DFT results

| Formula | Space group | Case | Functional | Remark | Surface energy [J/m²] |
|---|---|---|---|---|---|
| tetragonal Ca4GeS5 | I4 | (100)-oriented surface, 8.9 Å thick film | PET-OMat-S (machine-learned potential) | - | 0.50 |
| orthorhombic La3AlO | Cmcm | (100)-oriented surface, 5.7 Å thick film | HSE06 | doubtful: it includes the strain energy of another functional's geometry | 0.87 |
| monoclinic Pb4SnSTe4 | Cm | (010)-oriented surface, 6.9 Å thick film | PET-OMAD-S (machine-learned potential) | - | 0.48 |
| alpha-Cu2V2O7 | - | (010)-oriented surface, 15.2 Å thick film | r2SCAN | not the ground state | 0.52 |
| monoclinic Pt2Au3Ag2 | C2/m | (001)-oriented surface, 17.0 Å thick film | EAM (force field) | - | 1.05 |
| tetragonal Ti2NbCo | P4/mmm | (110)-oriented surface, 8.5 Å thick film | PET-OMat-S (machine-learned potential) | - | 1.77 |
| orthorhombic Sr3As2 | Immm | (100)-oriented surface, 13.7 Å thick film | HSE06 | doubtful: it includes the strain energy of another functional's geometry | 0.75 |
| tetragonal YScN2 | I41/amd | (110)-oriented surface, 9.9 Å thick film | PET-OMAD-S+D3(BJ) (machine-learned potential) | - | 2.90 |
| cubic La2AuGe | Fm-3m | (110)-oriented surface, 10.5 Å thick film | r2SCAN+SOC | doubtful: it includes the strain energy of another functional's geometry | 0.76 |
| MnRhP | Pnma | (010) surface, 7.2 Å film | PET-OMat-S (machine-learned potential) | - | 1.64 |
| Cu2CdSiS2Te2 | Fmm2 | (110) surface, 14.4 Å film | PET-OMat-S (machine-learned potential) | - | 0.31 |
| tetragonal ScPdAuAg | I-4m2 | (100)-oriented surface, 6.0 Å thick film | r2SCAN+D3(BJ) | - | 1.83 |
| tetragonal Zr8Au | I4/mmm | (100)-oriented surface, 9.5 Å thick film | EAM (force field) | - | 1.48 |
| tetragonal Cs2TlCl5 | I4mm | (100)-oriented surface, 11.6 Å thick film | LDA | doubtful: it includes the strain energy of another functional's geometry | 0.17 |
| orthorhombic Ba2In | Pnma | (010)-oriented surface, 5.8 Å thick film | LDA | doubtful: it includes the strain energy of another functional's geometry | 0.38 |
| PrAgSb2 | P4/nmm | (100) surface, 4.3 Å film | MACE-MPA-0 (machine-learned potential) | - | 0.71 |